Computed values

crystal & symmetry & system & functional & result \\
\hline
Cs$_3$BrI$_2$ & C2/m, #12 & (010)-plane biaxial strain: +3%, cell clamped out of plane & PBEsol & mean distance to the nearest neighbour 3.840 Å; shortest distance from Br to its first shell of neighbours 3.781 Å; longest distance from Br to its first shell of neighbours 3.988 Å \\
RuCoNiAl$_3$ & P4mm, #99 & keeping the RuIrNiAl$_3$ lattice & PBE & mean distance to the nearest neighbour 2.559 Å; mean distance from the Co site to its 14 nearest neighbours 2.733 Å \\
rocksalt EuO & - & +1% axial strain along [111] at fixed cross-section & PBE & mean distance to the nearest neighbour 2.537 Å; shortest distance from Eu to its first shell of neighbours 2.537 Å; longest distance from Eu to its first shell of neighbours 2.537 Å \\
LiInPb$_2$O$_6$ & Pmm2, #25 & keeping the LiInSn$_2$O$_6$ lattice & PBEsol & mean distance to the nearest neighbour 2.029 Å; mean distance from the Pb site to its 5 nearest neighbours 2.085 Å \\